Calculated properties

An O atom (bonded to 2 Ga and 1 Zn; 3.69 Å from the defect) at interstitial H (charge +1; as a hydroxyl; nearest metals Ga at 2.5 Å, In at 2.7 Å, Zn at 2.8 Å, Ga at 3.1 Å and In at 3.1 Å) in In-Ga-Zn oxide (amorphous, 3:2:1 metal atomic ratio) was studied in HSE06 on r²SCAN geometries (remark: such values missed their lab check; a learned potential made the glass; includes a lasting rearrangement of the glass), where its quadrupole coupling C_Q of ¹⁷O equals 4.76 MHz.

An O atom (bonded to 3 Ga; 2.15 Å from the defect) at interstitial H (charge -1; as a hydroxyl; nearest metals Ga at 2.4 Å, Ga at 2.5 Å, Zn at 2.8 Å, Ga at 2.9 Å and Ga at 3.0 Å) in amorphous GaZnO_x (Ga/Zn = 5/1) was studied in r²SCAN (remark: such values missed their lab check; a learned potential made the glass; metals trap two of the electrons; includes a lasting rearrangement of the glass), where its quadrupole coupling C_Q of ¹⁷O equals 4.99 MHz and its field-gradient asymmetry η equals 0.14.

Within r²SCAN, an O atom (bonded to 3 Ga at 1.84 to 1.99 Å) in amorphous GaZnO_x (Ga/Zn = 1/1) (pristine, quenched model 7) (remark: such values missed their lab check; a learned potential made the glass) is found to have a quadrupole coupling C_Q of ¹⁷O of 4.03 MHz and a field-gradient asymmetry η of 0.69.

Within HSE06 on r²SCAN geometries, an O atom (bonded to 2 Ga at 1.78 to 1.79 Å) in amorphous In-Ga oxide (In:Ga = 1:5) (defect-free, quenched sample 6) (remark: such values missed their lab check; a learned potential made the glass) is found to have a quadrupole coupling C_Q of ¹⁷O of -5.04 MHz.